| formula | space group | system | method | remark | result |
|---|---|---|---|---|---|
| W(CH2)(CH3)5(ads) → W(CH3)5(ads) + CH2(ads) on W(110) | - | - | harmonic transition-state theory on optB88-vdW//rev-vdW-DF2 | the same calculation in rev-vdW-DF2 missed its lab check on barriers | log10(k1/s⁻¹), forward step, T = 200 °C 12.1; log10(k1/s⁻¹), forward step, T = 300 °C 12.3; log10(k1/s⁻¹), forward step, T = 400 °C 12.4 |
| amorphous Ga-Zn oxide (Ga:Zn = 5:1) | - | O atom (neighbours Ga at 1.84 Å (which has 4 O), Ga at 1.85 Å (4 O), Zn at 2.10 Å (4 O)), defect-free, quenched sample 2, 1 eV broadening, energy scale calibrated to ZnO's measured peak | r²SCAN with a full core hole | such values missed their lab check; a learned potential made the glass | O K-edge XANES onset energy at σ = 0.25 Mb 532.60 eV; intensity-weighted mean energy of the O K-edge absorption (528–548 eV) 538.61 eV; O K-edge NEXAFS peak position (1st of 3) 534.3 eV; position of the 2nd of 3 oxygen K-edge absorption peaks 537.1 eV; O K-edge absorption peak energy (3rd of 3 peaks) 543.6 eV |
| ordered Hf0.5Zr0.5O2 | Pc, monoclinic | Cr_Hf defect, polar orthorhombic phase, Hf and Zr in alternate (001) planes, charge -1, spin 3/2, about C1 symmetry, nucleus: O with 1 Cr at 2.00 Å, 1 Hf at 2.03 Å and 1 Zr at 2.15 Å, 2.0 Å from the atom with the most spin | hybrid DFT (HSE06) | - | isotropic ¹⁷O hyperfine constant A_iso 2.95 MHz; anisotropic ¹⁷O hyperfine coupling constant b (A∥ = a + 2b) 1.43 MHz; local spin population from Voronoi analysis 0.010 electrons; Ns↑ − Ns↓ in the atom's PAW sphere -0.001 electrons; atomic p spin population ρp (PAW sphere) -0.007 electrons |
| amorphous In-Ga-Zn oxide (In:Ga:Zn = 4:1:1) | - | Zn atom (bonded to 4 O; 2.51 Å from the defect) at interstitial H (charge +1; as a hydroxyl; nearest metals Zn at 2.4 Å, Zn at 2.5 Å, In at 2.6 Å, Ga at 2.6 Å and Ga at 2.8 Å) | DFT (r2SCAN) | not checked against measurements; a learned potential made the glass; without the cell's charged background, about 0.2 eV higher per unit of positive charge; with the core hole its sign may differ | initial-state Zn 1s core-level shift (CLS) from the mean Zn binding energy in the defect-free film 0.23 eV; Zn 1s BE shift (initial state only, same atom, defective minus pristine) 0.46 eV |
| BN | F-43m, cubic | lattice B atom given an initial recoil energy, E_recoil = 51.4 eV, single run, T = 0 K, N = 184 atoms, CN = 4 (N), PKA direction [1 1 0.17], 28° off the PKA→N bond vector, impact parameter b = 0.3 Å to B 2.5 Å ahead | r²SCAN molecular dynamics | - | potential energy relative to the perfect crystal at 22.5 fs 37.52 eV; potential energy relative to the perfect crystal at 35.51 fs 33.70 eV; potential energy relative to the perfect crystal at 50.6 fs 28.57 eV; potential energy relative to the perfect crystal at 76.95 fs 30.70 eV; potential energy relative to the perfect crystal at 115.14 fs 25.51 eV; potential energy relative to the perfect crystal at 172.15 fs 25.44 eV |
| Si(CH3)2(OH)–OSi(OH)3 + H2F3⁻(aq) (Si–O cleavage, low-k SiCOH cluster model) | - | 3 added explicit waters, c(etchant) = 1 mol/L, along the associative path | LC-ωPBE-D3(BJ)/SMD//B3LYP-D4 | this method missed its lab check | ΔGRC relative to isolated reactants (T = 25 °C) 2.0 kJ/mol; Gibbs energy of activation for TS1 measured from the separated reactants (Si-F formation and H transfer, 25 °C) 74.5 kJ/mol; Gibbs energy of the addition intermediate at 25 °C measured from the isolated reactants 70.6 kJ/mol; ΔG_TS2 relative to the free reactants (Si-O breaking, T = 25 °C) 74.8 kJ/mol; G_rel of the product complex (25 °C, reference: infinitely separated reactants) 4.8 kJ/mol |
| zinc-blende ZnSe | - | H_i defect, μ_tot(q = 0) = 1 μB, μ_tot(q = -1) = 0 μB | HSE06 + one-dimensional multiphonon theory | one charge is never the lowest (negative U); from an extrapolated curve; other routes probably dominate; such values missed their lab check badly, and real capture can be far faster | hole-capture cross section of the -1 charge state at 300 K, direct multiphonon process 1.7e-15 cm²; hole-capture cross section of the -1 charge state at 150 K, direct multiphonon process 4.7e-16 cm²; hole-capture cross section of the -1 charge state at 450 K, direct multiphonon process 3.1e-15 cm²; hole capture coefficient Cp at 300 K by direct multiphonon capture, initial charge state -1 2e-08 cm³/s; activation energy of the hole capture cross section near 300 K for charge state -1 0.05 eV |
| O3 adsorbed on the clean Ni(100) surface | - | undissociated, 1.04 molecules/nm² | r²SCAN+rVV10 | at best metastable, as a reacted form is lower in r2SCAN+rVV10 | adsorbate net charge from Bader analysis -1.16 e; adsorption-induced work function change 0.39 eV; adsorbate spin magnetic moment from Hirshfeld partitioning (absolute value) 0.19 Bohr magnetons |
| an O vacancy near the interface of amorphous HfO2 on monolayer WSe2 | - | 3.2 Å into the amorphous HfO2 from interface 1, at a site bonded to 3 Hf | HSE06+D3(BJ) | one site in one model; the defect moves or rebonds away from this site | net magnetic moment (spin only) in charge state +1 1 Bohr magnetons; d(Hf–Hf), shortest across the vacancy in the +1 charge state 3.49 angstrom; Hirshfeld spin population of the most spin-polarized atom, Hf, charge state +1 0.35 Bohr magnetons |
| gaseous SbCl3(PMe3) | - | name: trichloro(trimethylphosphine)antimony | ωB97M-V//ωB97X-D3(BJ) | - | contribution of antimony 5p atomic orbitals to the molecular orbital holding the excess electron in the relaxed anion 69 %; contribution of chlorine 3p atomic orbitals to the molecular orbital holding the excess electron in the relaxed anion 25 %; contribution from outside the free atoms' occupied shells to the extra electron's orbital in the optimised anion 4 %; r.m.s. radius of the attached electron's orbital in the geometry-optimised anion 2.2 angstrom |
| (2×1) Ge(100) with one hydrogen atom chemisorbed on each atom of the surface dimers | - | etch step (*Ge)2(*GeH)GeH + F2(g) → (*Ge)2(*GeH)GeF + HF(g) (F2 replacing H), 1.28 nm² surface cell | RPBE//r²SCAN+rVV10 | r2SCAN+rVV10 missed its lab check on barriers; a lower path may exist; for an etchant aimed at that atom, though a free one may go elsewhere; no saddle was found; the molecule's second half may instead land elsewhere or escape | overall activation energy (maximum energy rise from any state to any later state, desorption included) 0.00 eV |
| SiCl3CH3* → SiCl2CH3* + Cl* on Co/Si-terminated CoSi2(110) | - | - | harmonic transition-state theory on r²SCAN+rVV10//rev-vdW-DF2 | the same calculation in rev-vdW-DF2 missed its lab check on barriers | log10(k1/s⁻¹), forward step, T = 200 °C 5.1; log10(k1/s⁻¹), forward step, T = 300 °C 6.2; log10(k1/s⁻¹), forward step, T = 400 °C 7.1; log10 of the reverse rate constant in s⁻¹ at 300 °C, per site at unit coverages -1.8; log10 of the fraction of gas-phase collisions with the surface that lead to reaction at 300 °C -5.7 |